- NbIrGe [Pnma], compare: structure: RPBE against the same structure relaxed again energy in RPBE above the lower structure in its try's report 103 meV per atom